Computed values

Calculations on the reaction GeH4(g) + Cl* → H* + GeH3Cl(g) (exchange with a surface group; the two bonds swap partners) at a surface Ge atom next to Si on Si(001)-2x1:Cl (2.36 nm² slab cell) with r2SCAN+rVV10 yield a bond distance of the new H-Ge bond in the product state of 1.53 Å.